Computed values

With r²SCAN, we obtain for an In atom (bonded to 6 O; 3.61 Å from the defect) at an O vacancy with one H 3.9 Å away (charge -1; as H on metal; the missing O was bonded to 1 In and 3 Zn; the metals nearest to the vacant site are Zn at 1.5 Å, Zn at 1.7 Å, Zn at 1.8 Å, Zn at 2.6 Å and Zn at 2.9 Å) in In-Zn-O in the amorphous phase (In:Zn at. ratio 1:3) (remark: such values missed their lab check, which had only other elements; a learned potential made the glass; metals trap two of the electrons, and in HSE06 such forms are almost never as stable as charge +1) a ¹¹⁵In nuclear quadrupole coupling constant (C_Q) of 143 MHz and an EFG asymmetry parameter η of 0.11. Calculations on an interstitial H atom neighboring a Si atom occupying a Hf lattice site (H_i–Si_Hf) in polar orthorhombic HfO2 (Pca2_1) (charge 0, spin 1/2, about C1 symmetry, nucleus: Si with 3 O at 1.64 to 1.66 Å and 1 H at 1.88 Å, part of the defect and with the most spin) with HSE06 (remark: this charge is never the stable one; the electron may be partly the host's own; the isotropic part lacks core polarization) yield a ²⁹Si A-tensor principal component of least magnitude of -1062 MHz, an intermediate-magnitude principal value of the ²⁹Si hyperfine tensor of -1063 MHz and a ²⁹Si principal hyperfine coupling constant of largest magnitude of -1233 MHz. With RPBE//r2SCAN+rVV10, we obtain for the etch step *PdF + *F → PdF2(g) (the Pd is an adatom, and takes F from the terrace) on Pd(111) with 3.8×10¹⁴ F/cm² on its terrace (1.05 nm² cell) (remark: not checked against measurements; its electronic state is in doubt; the saddle may be that of another motion) an energy barrier of -0.01 eV and a transition-state energy relative to the adsorbed products of 0.87 eV. Calculations on the gas-phase dissociation Si(nPr)(OMe)3 → Si(nPr)(OMe)2 + OCH3 with CCSD(T)//ωB97X-D3(BJ) (remark: not checked against measurements) yield a bond dissociation energy D_0 of 5.33 eV. With LAK on r2SCAN geometries, we obtain for an O atom (bonded to 2 In and 2 Zn at 1.93 to 2.29 Å) (the higher in coupling of 2 such) in amorphous In-Ga-Zn oxide (In:Ga:Zn = 3:2:1) (defect-free, quenched sample 7) (remark: such values missed their lab check; a learned potential made the glass) an oxygen-17 quadrupolar coupling C_Q of 2.27 MHz. Calculations on the hydroxylated (111) surface of bixbyite Y2O3 with 3.1 bridging OH groups per nm², following adsorption of 3.1 HCl per nm² (1.94 nm² cell) with r2SCAN+rVV10 (remark: a rebuilt layer, which a real surface needn't reach) yield an initial mean Bader charge of surface Y later bonded to 1 added Cl of 2.21 e, a q_Y from Bader analysis, averaged over surface Y with 1 bonded added Cl, after modification of 2.23 e, a pre-modification average Y–O back-bond distance (bonds that remain unbroken) at surface Y sites that bind 1 added Cl of 2.302 angstrom and a mean interatomic distance along intact Y–O back bonds in the modified surface, for surface Y binding 1 added Cl of 2.338 angstrom. With r²SCAN, we obtain for a Ga atom (neighbours O at 1.81, 1.87, 1.90 and 1.97 Å; H at 1.78 Å; nearest metal Ga at 2.66 Å; 1.78 Å from the defect) at an O vacancy holding one H (charge 0; as H on metal; the missing O was bonded to 3 Ga; nearest metals Ga at 1.6 Å, Ga at 1.7 Å, Ga at 2.3 Å, Ga at 3.3 Å and Ga at 3.4 Å) in Ga-Zn-O in the amorphous phase (Ga:Zn at. ratio 5:1) (remark: a learned potential made the glass; this form is never the stable one in HSE06) a s-projected atomic spin population (PAW sphere) of 0.015 electrons, a np↑ − np↓ within the atomic PAW sphere of 0.028 electrons and an on-site d spin population (PAW sphere) of 0.016 electrons. Calculations on the C_Si substitutional defect near the nitrided SiO2/4H-SiC(11-20) interface (3.7 Å into the 4H-SiC from interface 1, at a site bonded to 4 C) with HSE06 (remark: one site in one model) yield a net spin magnetic moment in charge state 0 of 0.00 Bohr magnetons, a distance from the C atom to its nearest bonded neighbour, C, charge state 0 of 1.651 angstrom and a q_IAO(C), charge state 0 of 0.09 e. Calculations on a shorted capacitor of tetragonal (P4mm) BaTiO3 (001) on SrO-ended SrRuO3(001) and under Pt(001) (17 cation planes thick, ending in TiO2, cubic perovskite SrRuO3 and fcc Pt strained to fit the film, abrupt single-domain model, polarized away from the top interface, reached by spontaneous reversal from the opposite polarity) with r2SCAN+rVV10 (remark: not checked against measurements; sensitive to spin; a band edge is near the Fermi level in r2SCAN+rVV10, so carriers may spill into the film) yield an electric displacement field (D) at the film midplane of 31.7 μC/cm². Calculations on (001)-oriented polar orthorhombic Hf0.5Zr0.5O2 (space group Pca2_1) between short-circuited vanadium-terminated VN(111) electrodes (8 cation planes thick, ordered alloy, rock-salt VN strained to fit the film, abrupt single-domain model, polarization counted from cubic fluorite) with RPBE on r2SCAN+rVV10 geometries (remark: the same calculation in r2SCAN+rVV10 missed its lab check; includes any change in the interface's bonding) yield a change in electron barrier height on polarisation reversal (pointing away from the electrode minus towards it) of -0.48 eV. Calculations on (001)-oriented polar orthorhombic HfO2 (space group Pca2_1) between short-circuited titanium-terminated TiN(111) electrodes (8 cation planes thick, rock-salt TiN strained to fit the film, abrupt single-domain model, polarization counted from cubic fluorite, with 1 O removed for each outermost cation at its top interface, polarized away from the top interface) with r2SCAN+rVV10 (remark: not checked against measurements) yield a Φn(top interface) − Φn(stoichiometric top interface) of 0.22 eV. Calculations on the aqueous cleavage of the Ge-Ge bond of Ge(OGeH3)3-GeH3 (a cluster model of germanium under its native oxide) by F⁻ (3 further explicit waters, etchant at 1 mol/L, associative path) with ωB97M-V/SMD//B3LYP-D4 (remark: this method missed its lab check) yield a ΔG of the reactant complex vs. separated reactants (25 °C) of 32.4 kJ/mol, a G(TS1) − G(separated reactants) for Ge–F formation at 25 °C of 43.4 kJ/mol, a G_rel of the 1st intermediate (adduct, T = 25 °C, referenced to separated reactants) of 34.7 kJ/mol, a Gibbs energy of the 2nd intermediate with respect to the infinitely separated reactants at 25 °C (bond ruptured, new group attached to the centre) of 123.8 kJ/mol, a Gibbs energy at 25 °C of the third reaction intermediate (bond broken, new group bonded to the center) minus that of the separated reactants of 111.7 kJ/mol and a free energy of the H-transfer transition state TS4 relative to the isolated reactants at 25 °C of 119.7 kJ/mol. With r2SCAN with HSE06 band edges, we obtain for a Re atom occupying a Ga lattice site (Re_Ga) in cubic GaP (in the growth that favours it most, with chemical potentials relative to the elements of -0.13 eV for Re and -0.39 eV for Ga) (remark: not checked against measurements) a formation energy (charge +2, Fermi level at VBM) of 1.72 eV, a formation energy (charge +1, Fermi level at VBM) of 1.71 eV, a formation energy (charge 0, Fermi level at VBM) of 2.10 eV, a formation energy (charge -1, Fermi level at VBM) of 3.83 eV, a formation energy (charge -2, Fermi level at VBM) of 6.08 eV and a defect formation energy E^f for a mid-gap Fermi level of 2.10 eV. With r2SCAN on r2SCAN+rVV10 geometries, we obtain for a surface Ta atom (bonded to 5 N, and to Cl of the adsorbate; 0.5 Å below the adsorbate-free surface's top heavy atom; one of 2 alike) beside reacted SOCl2 (split into OS (on Ta) and 2 × Cl (on Ta)) on clean c-TaN(100) with a distorted structure (coverage 0.65 per nm²) (remark: the thin slab distorts; the surface is metastable, as it has a lower form; other products may be lower) a ground-state Bader charge of Ta of 2.06 e, a Ta Bader charge (core-hole state, incl. hole charge) of 1.56 e and a spread of the Ta 4f7/2 initial-state shifts across like atoms (highest minus lowest) of 0.09 eV. With LC-ωPBE-D3(BJ)/SMD//B3LYP-D4 with no outer waters, we obtain for the aqueous equilibrium [Ge(C6H4O2)(OH)3]⁻ + C6H6O2 ⇌ [Ge(C6H4O2)2(OH)(H2O)]⁻ + H2O (ligand, in any protonation state: catecholate) (remark: not checked against measurements, and ωB97M-V/SMD's mean absolute error on binding constants is 9.3 log units) a log_10 K (25 °C) of 0.8. Calculations on an O atom (bonded to 1 In, 1 Ga and 2 Zn; 2.80 Å from the defect) at interstitial H (charge +1; as a hydroxyl; nearest metals Ga at 2.3 Å, Ga at 2.6 Å, In at 2.8 Å, Zn at 2.9 Å and In at 3.0 Å) in InGaZnO4 quenched into the amorphous state at 3 K ps⁻¹ with HSE06 on r2SCAN geometries (remark: such values missed their lab check; a learned potential made the glass; includes a lasting rearrangement of the glass) yield an oxygen-17 quadrupolar coupling C_Q of 3.24 MHz. Calculations on a Sc atom occupying a Ga lattice site neighboring an As atom occupying a N lattice site (Sc_Ga–As_N) in wurtzite GaN (P6_3mc) (charge +2, spin 1, about Cs symmetry, nucleus: Ga with 4 N at 1.92 to 1.97 Å, 5.01 Å from the atom with the most spin, mean of 2 alike) with DD-PBE0 on HSE06 geometries yield a ⁶⁹Ga quadrupole coupling constant of 12.3 MHz and a Voronoi spin population of the atom of 0.006 electrons. Calculations on S trapped at a vacancy of Ta in TaC (Fm-3m) (S next to 5 Ta and 6 C, host C displaced off the lattice sites, including the vacancy's formation, S taken from H2S with release of H2, removed Ta referred to the pure element) with r2SCAN+rVV10 on rescaled r2SCAN geometries (remark: not checked against measurements) yield an E_sol (no ZPE) of 6.34 eV and a ZPE-corrected solution energy (ZPE from r2SCAN) of 6.28 eV. Calculations on a F atom occupying an O lattice site neighboring a B atom occupying a Si lattice site (F_O–B_Si) in sinoite (N2OSi2) (charge -1, spin 1/2, about C1 symmetry, nucleus: Si with 1 F at 1.69 Å and 3 N at 1.79 to 1.91 Å, with the most spin) with PBEsol on HSE06 geometries (remark: this charge is never the stable one; the isotropic part lacks core polarization) yield a ²⁹Si isotropic hyperfine coupling constant of -954 MHz and an anisotropic ²⁹Si hyperfine constant b (A∥ = a + 2b) of -40.0 MHz. Calculations on a hydroxyl's O at an O vacancy holding two H (charge +2) in amorphous In-Zn oxide (In:Zn = 5:1) with r2SCAN ΔSCF (remark: a learned potential made the glass; some sites include a lasting rearrangement of the glass) yield a site-to-site variation (1σ) in the O 1s core-level shift across 7 sites of 0.28 eV. Calculations on the etch step *AsH2 + *AsH → *As + AsH3(g) (AsH3 forming from AsH2 and a neighbouring AsH; once the site has reacted with 3 HCl) on bare GaAs(110) (1.35 nm² cell) with r2SCAN+rVV10 yield a As-H distance at the transition state (a bond that the reaction forms) of 1.91 Å, an arsenic–hydrogen separation in the transition state for the bond that breaks of 1.76 angstrom, an As-Ga distance at the TS (shorter of the two bonds cleaved) of 2.51 angstrom, an As-Ga bond length at the saddle point, longer of two broken bonds of 3.38 angstrom and a lower limit on the imaginary-mode frequency νi at the saddle point of 746 cm⁻¹. With DD-r2SCAN, we obtain for S on Si's site next to interstitial Ni in diamond cubic Si (Fd-3m) (in its lowest form at each charge) a lowest principal elastic dipole moment at charge 0 (positive sign: defect expands the lattice) of -4.7 eV, a middle principal value of the elastic dipole tensor Pij at q = 0 (positive = expands the crystal) of -4.4 eV and a highest principal component of the elastic dipole tensor, P_max (charge state 0, positive for expansion of the host) of 14.8 eV. With RPBE on r2SCAN+rVV10 geometries, we obtain for a shorted MIM capacitor with a wurtzite Al0.67Sc0.33N(0001) dielectric and Mo(110) electrodes (8 cation planes thick, ordered alloy with zigzag chains of the rarer cation, bcc Mo strained to fit the film, abrupt single-domain model, with Ru in place of the metal of the electrode's first plane at its top interface) (remark: not checked against measurements; an electrode reconstructed) a change in mean electron barrier of both interfaces on polarization reversal (Pup − P_down) of -0.25 eV and a ΔE (Pup state minus P_down state) of -0.74 J m⁻². Calculations on a regular Si atom (as a self-trapping site) near the interface of SiO2 on Si(001) (model 2) (2.2 Å into the amorphous SiO2 from interface 2, at a site bonded to 4 O, Fermi level at the VBM of Si) with r²SCAN (remark: one site in one model; not checked against measurements) yield an E_f(q = 0) relative to the neutral as-built site of 0.00 eV. With r2SCAN+rVV10//rev-vdW-DF2, we obtain for the reaction HI* + F* → HF* + I* on Ru(0001) precovered with 11.8 F per nm² (1.02 nm² cell) (remark: the same calculation in rev-vdW-DF2 missed its lab check on clean surfaces' barriers; the barrier may be far too high, as the top wasn't joined to the reactant; a lower path, on which other bonds change too, may exist; no saddle, as the path falls straight to the products) an Ea along the proposed path (from separately adsorbed reactants) of 0.23 eV. Calculations on an isolated Ru atom on Cu(111) precovered with 1/4 monolayer of I with transition-state theory on RPBE with r2SCAN+rVV10's prefactor (remark: not checked against measurements; the adatom is metastable, as it's lower once it enters or rearranges the surface; functionals disagree on its spin; the added element's arrangement is assumed; only a scale, as the barrier is under 3 kT) yield a single-path hopping rate in the most favorable direction at 250 °C of 3.4e+11 s⁻¹. Calculations on Ni₁ on 1.5% biaxially strained (tensile) graphene with r2SCAN+rVV10 yield a shortest interatomic distance to C at the equilibrium adsorption site (lowest in energy) of 2.09 angstrom, an elevation above the unadsorbed surface's outermost atom at the energetically lowest site of 1.49 angstrom, a Bader charge in the most favourable adsorption site of 0.50 e and an adatom local spin magnetic moment, magnitude, by Hirshfeld analysis at the energetically most favorable site of 0.00 Bohr magnetons. Calculations on the gas-phase protolysis TiCpCl3 + N2H4 → Ti(NH2NH)CpCl2 + HCl with transition-state theory with Eckart tunneling on r2SCAN-D4//ωB97X-D3(BJ) (remark: the same calculation in ωB97M-V missed its lab check on rates; one step's saddle wasn't found in DFT) yield a log₁₀[k∞(100 °C)/(cm³ molec⁻¹ s⁻¹)] of -16.7, a log₁₀[k∞(200 °C)/(cm³ molec⁻¹ s⁻¹)] of -16.6, a log₁₀[k∞(300 °C)/(cm³ molec⁻¹ s⁻¹)] of -16.5 and a log₁₀[k∞(400 °C)/(cm³ molec⁻¹ s⁻¹)] of -16.4. With r2SCAN+rVV10, we obtain for a Ruddlesden-Popper Sr4Ti3O10 supercell (2 f.u.) in which Ba replaces 4 of the Sr atoms (lowest arrangement found, stress-free, space group Fmm2, the ideal Ruddlesden-Popper cell's axes a ≤ b) (remark: not checked against measurements) a unit cell parameter a of 3.956 angstrom, a length of lattice vector b of 3.956 angstrom, a c lattice parameter of 28.403 angstrom, a volume per formula unit of 222.23 Å^3 and a mean bridging-anion bond angle between neighbouring octahedra of 177.1 deg. With harmonic transition-state theory on r2SCAN+rVV10//rev-vdW-DF2, we obtain for the splitting of surface-bound NbI5 into adsorbed NbI4 and one iodine adatom on the silicon-terminated (10-12) face of NbSi2 precovered with 9.8 hydrogen atoms per square nanometer (1.53 nm² cell) (remark: the same calculation in rev-vdW-DF2 missed its lab check on clean surfaces' barriers; the surface itself rearranges; the layer rearranges into a higher form than its reference, and a lower one may exist; may be too fast, as any rise to the separated fragments isn't counted) a log10(kf/s⁻¹) at 200 °C of 10.5, a log10(kf/s⁻¹) at 300 °C of 10.8 and a log10(kf/s⁻¹) at 400 °C of 11.1. Calculations on an O atom (bonded to 2 In and 1 Ga; 2.90 Å from the defect) at interstitial H (charge -1; as H on metal; nearest metals Zn at 1.7 Å, Zn at 1.8 Å, In at 3.0 Å, Ga at 3.0 Å and In at 3.2 Å) in a-InGaZnO (In:Ga:Zn = 2:1:2) with r²SCAN (remark: not checked against measurements; a learned potential made the glass; usually not the lowest form at this charge; without the cell's charged background, about 0.2 eV higher per unit of positive charge; with the core hole its sign may differ) yield an O 1s binding energy shift in the initial-state approximation, relative to the O mean in the pristine film of 0.07 eV and a defect-induced initial-state shift in the O 1s binding energy of the same atom of 0.06 eV. Calculations on the TiO2-terminated (001) surface of tetragonal SrTiO3, bare before adsorbing 14.9 HF per nm² (1.21 nm² cell) with RPBE//r2SCAN+rVV10 (remark: a rebuilt layer, which a real surface needn't reach) yield a shift of the vacuum level from the unmodified surface, relative to the potential deep in the slab of 0.30 eV.